Simulation summary

| Compound | Symmetry | Theory | Calculated band gap [eV] |
|---|---|---|---|
| Cd2Mg2AsSe2I | P1, #1 | rSCAN | 1.7 |